Computed values

compound	system	theory	remark	shortest Cu–N interatomic distance involving the solute [Å]	shortest Cu–Si interatomic distance involving the solute [Å]	shortest Cu–W interatomic distance involving the solute [Å]	q_Bader of the Cu solute [e]	V_Vor(Cu solute) [Å3]
Cu_W substitutional defect at the coincidence-site interface of tetragonal-phase WSi2(110) and N-terminated TiN(111)	most stable site, one solute atom per 0.71 nm², matched at 4:9 surface cells, rotated by 0.2°, TiN strained by 1.2% and 0.4%	r²SCAN	an idealized interface, with no sites tried inside the TiN	2.05	2.27	2.63	0.07	13.1